DFT results

At the PBEsol level, the (110) face of Zr8Au in I4/mmm, tetragonal (13.5 Å film) shows a work function of 4.07 eV.